Calculated properties

Crystal; Symmetry; System; Functional; Remark; Result; expt.
SnSi4C3Ge2; P3m1; -; rSCAN; -; density of states within about 0.2 eV of the Fermi level 0.210 states/eV per atom; -
rhombohedral cobalt copper silicide (CoCuSi₄); R3̄m; -; PBE; -; density of states within about 0.2 eV of the Fermi level 0.274 states/eV per atom; -
tetragonal gold bismuth oxide (AuBiO₂); P4mm; constrained to the AgBiO₂ lattice; PBE+D3(BJ); doubtful; density of states within about 0.2 eV of the Fermi level 0.156 states/eV per atom; -
TiCu; P-6m2; -; LDA (VWN); -; "density of states within about 0.2 eV of the Fermi level 1.083 states/eV per atom; mean Fermi velocity 2.890 10⁵ m/s"; -
orthorhombic intermetallic WMo₆; Fmmm; +2.25% biaxial strain parallel to (001); r2SCAN+rVV10; -; "density of states within about 0.2 eV of the Fermi level 0.520 states/eV per atom; energy relative to the unstrained cell 21.82 meV/atom; mean in-plane stress, positive in tension 9.648 GPa"; -
monoclinic chromium titanium hafnium nitride (CrTi₂HfN₄); P2/m; +1.6% biaxial strain parallel to (001); PBEsol; -; "density of states within about 0.2 eV of the Fermi level 0.501 states/eV per atom; spin polarisation near the Fermi level 10.38 %; largest spin moment on one atom 2.193 μB"; -
cubic CaFeO₆SrZr; F4̄3m; -; MS2; -; "density of states within about 0.2 eV of the Fermi level 0.361 states/eV per atom; spin polarisation near the Fermi level -100 %; largest spin moment on one atom 1.664 μB"; -
rock-salt VC; Fm-3m; -0.8% biaxial strain in the (001) plane; PBE; -; "density of states within about 0.2 eV of the Fermi level 0.563 states/eV per atom; mean Fermi velocity 4.660 10⁵ m/s; energy relative to the unstrained cell 2.544 meV/atom; mean in-plane stress, positive in tension -6.022 GPa"; -
Pb2TiNbO6; P4/mmm; -; PBEsol; -; density of states within about 0.2 eV of the Fermi level 0.241 states/eV per atom; -
GeSi2C2Sn; P3m1; -; r2SCAN; -; density of states within about 0.2 eV of the Fermi level 0.288 states/eV per atom; -
STaTe; -; 2D form; PBE; -; density of states within about 0.2 eV of the Fermi level 0.770 states/eV per atom; -
Pr2O2Se; P-3m1; -; LDA; -; "density of states within about 0.2 eV of the Fermi level 3.752 states/eV per atom; spin polarisation near the Fermi level 100 %; largest spin moment on one atom 1.924 μB"; -
hexagonal tantalum rhenium sulfide (TaReS₄); P6̄m2; at 1 gigapascals; PBE; -; density of states within about 0.2 eV of the Fermi level 0.738 states/eV per atom; -
tetragonal titanium iron tin carbide (Ti₂Fe₄SnC); P4/mmm; at 12 gigapascals; revTPSS; doubtful; density of states within about 0.2 eV of the Fermi level 0.139 states/eV per atom; -
TiN (titanium nitride); -; constrained to the InN lattice; PBEsol; -; "density of states within about 0.2 eV of the Fermi level 0.630 states/eV per atom; mean Fermi velocity 5.175 10⁵ m/s; shear modulus (Hill average) 58.25 GPa; Young's modulus (Hill average) 130.5 GPa; elastic constant C11 82.11 GPa; elastic constant C12 44.74 GPa"; "unstrained TiN (NaCl type, Fm-3m): Young's modulus 390 GPa; unstrained TiN (cubic, Fm-3m): shear modulus 192 GPa"
tetragonal titanium tantalum niobium nitride (TiTaNb₂N₄); P4/mmm; at 1.5 gigapascals; PW91; -; density of states within about 0.2 eV of the Fermi level 0.448 states/eV per atom; -
hexagonal lead zirconium selenide (PbZrSe₃); P6₃/mmc; constrained to the BaZrSe₃ lattice; PBE; doubtful; density of states within about 0.2 eV of the Fermi level 0.159 states/eV per atom; -
trigonal potassium europium silver arsenide (KEuAg₂As₂); P3̄m1; -; r2SCAN; doubtful; "density of states within about 0.2 eV of the Fermi level 0.562 states/eV per atom; spin polarisation near the Fermi level 63.74 %"; -
AuCu3-type Bi₃La; -; -; r2SCAN; -; density of states within about 0.2 eV of the Fermi level 0.535 states/eV per atom; -
orthorhombic intermetallic PdAuSn₈; C222; -; PBE; -; density of states within about 0.2 eV of the Fermi level 0.422 states/eV per atom; -
GeZn3O4; P4/mmm; on the lattice of CdZn3O4; PBEsol; -; density of states within about 0.2 eV of the Fermi level 0.066 states/eV per atom; -
B2 RhY; Pm3̄m; -; r2SCAN; -; density of states within about 0.2 eV of the Fermi level 0.486 states/eV per atom; -
tetragonal hafnium zirconium copper silicide (HfZrCu₂Si₄); P4mm; -; PBE; -; density of states within about 0.2 eV of the Fermi level 0.397 states/eV per atom; -
trigonal barium hafnium titanium selenide (Ba₂HfTiSe₆); P3̄m1; +3% [0001] uniaxial strain; PBE+SOC; -; density of states within about 0.2 eV of the Fermi level 0.235 states/eV per atom; -
cubic intermetallic YZn₂; Fd3̄m; -; LDA; -; density of states within about 0.2 eV of the Fermi level 0.618 states/eV per atom; -
orthorhombic ordered W₀.₅Mo₀.₅N; Pmma; -1.2% biaxial strain parallel to (010); PBE; -; "density of states within about 0.2 eV of the Fermi level 0.412 states/eV per atom; energy relative to the unstrained cell 7.121 meV/atom; mean in-plane stress, positive in tension -9.281 GPa"; -
rhombohedral scandium titanium gallium oxide (ScTiGa₂O₆); R3; -; PBE; -; "density of states within about 0.2 eV of the Fermi level 0.478 states/eV per atom; spin polarisation near the Fermi level 97.46 %; largest spin moment on one atom 0.816 μB"; -
MnAs; Pnma; -; LDA; -; "density of states within about 0.2 eV of the Fermi level 0.574 states/eV per atom; spin polarisation near the Fermi level -49.71 %; largest spin moment on one atom 1.591 μB"; MnAs (NiAs type, P63/mmc): ordered moment 3.4 μB (for Mn)
cubic MnAl (manganese aluminum); Pm3̄m; -; PBEsol; doubtful; "density of states within about 0.2 eV of the Fermi level 0.995 states/eV per atom; mean Fermi velocity 2.695 10⁵ m/s; spin polarisation near the Fermi level -82.62 %"; -
monoclinic titanium aluminum silicide (Ti₄AlSi₃); Pm; -; LDA; -; density of states within about 0.2 eV of the Fermi level 0.528 states/eV per atom; -
hexagonal intermetallic ZrZn₃; P6₃/mmc; -; r2SCAN; -; density of states within about 0.2 eV of the Fermi level 0.392 states/eV per atom; -
hexagonal magnesium copper oxide (MgCuO₂); P6̄m2; -; revPBE; -; "density of states within about 0.2 eV of the Fermi level 0.454 states/eV per atom; mean Fermi velocity 2.923 10⁵ m/s"; -